1. MgZnO2 (Pmc21) with 12.5% of the Mg sites occupied by Al (2.6×10²¹ cm⁻³), chemically ordered alloy, periodic neutral impurities, r2SCAN lattice of the undoped host, spin-orbit coupling neglected: TASK on r2SCAN geometries (remark: the same calculation in HSE06 missed its lab check) E_F relative to the VB edge 5.071 eV, optical band gap widening 1.319 eV, electron optical effective mass 0.596 m_0, plasma energy E_p without background dielectric screening 2.48 eV
2. chlorine-doped anatase TiO2 (I41/amd), 3.12% O-site substitution, 1.8×10²¹ cm⁻³, neutral dopants repeated periodically, r2SCAN lattice constants of the undoped host, site symmetry m (C_s), SOC neglected: TASK on r2SCAN geometries (remark: the same calculation in HSE06 missed its lab check; the Fermi level is uncertain) E_F relative to the VB edge 3.621 eV